Simulation summary

r2SCAN run on CdZrO3 (Pnma) finished: clamped-ion dielectric permittivity ε(∞) = 4.88
r2SCAN run on BaCa3Zr4O12 (R3) finished: clamped-ion dielectric permittivity ε(∞) = 4.30, min. optical phonon freq. (Γ point) = 103 1/cm, frequency of the highest optical mode at the Γ point (LO–TO splitting included) = 756 1/cm, average frequency ω_avg of the polar lattice vibrations = 177 1/cm
r2SCAN run on silver iodide (AgI) (P6_3/mmc, no. 194) finished: clamped-ion dielectric permittivity ε(∞) = 6.50 [measured: AgI (phase not stated): electronic permittivity = 4.9 (optical dielectric constant)]
r2SCAN run on Cs2Ge2Br3Cl3 (P3m1) finished: clamped-ion dielectric permittivity ε(∞) = 3.30
r2SCAN run on indium titanium niobium oxide (InTiNbO6) (P4_2, no. 77) finished: clamped-ion dielectric permittivity ε(∞) = 5.44, min. optical phonon freq. (Γ point) = 69 1/cm, frequency of the highest optical mode at the Γ point (LO–TO splitting included) = 827 1/cm, average frequency ω_avg of the polar lattice vibrations = 208 1/cm
r2SCAN run on K4Po3 (P6_3/mmc, no. 194) finished: clamped-ion dielectric permittivity ε(∞) = 4.76
r2SCAN run on SbSCl (Pnma) finished: clamped-ion dielectric permittivity ε(∞) = 6.62
r2SCAN run on NaBiS2 (R-3m) finished: clamped-ion dielectric permittivity ε(∞) = 7.62, min. optical phonon freq. (Γ point) = 78 1/cm, frequency of the highest optical mode at the Γ point (LO–TO splitting included) = 276 1/cm, average frequency ω_avg of the polar lattice vibrations = 86 1/cm
r2SCAN run on LiCuCN2 (Cmme, no. 67) finished: clamped-ion dielectric permittivity ε(∞) = 3.91, min. optical phonon freq. (Γ point) = 26 1/cm, frequency of the highest optical mode at the Γ point (LO–TO splitting included) = 2235 1/cm
r2SCAN run on sodium copper oxide (NaCuO) (I4/mmm, no. 139) finished: clamped-ion dielectric permittivity ε(∞) = 4.35, minimum optical vibrational frequency = 75 1/cm, frequency of the highest optical mode at the Γ point (LO–TO splitting included) = 645 1/cm, vibrational frequency of sodium moving in phase with its own copies = 210 1/cm
r2SCAN run on ZnGaTeCl3 (C2/m, no. 12) finished: clamped-ion dielectric permittivity ε(∞) = 3.96
HSE06 run on SnSO4 (Pnma, no. 62) finished: clamped-ion dielectric permittivity ε(∞) = 2.87, min. optical phonon freq. (Γ point) = -42 1/cm, frequency of the highest optical mode at the Γ point (LO–TO splitting included) = 1273 1/cm